Computed values

formula; symmetry; functional; remark; ΔH_mix relative to HfZr2TiO8 (Pm) and HfV2TiO8 (Pm) [meV/atom]
HfZrVTiO8; Pm; PBE; doubtful: it includes the strain energy of another functional's geometry; 8.070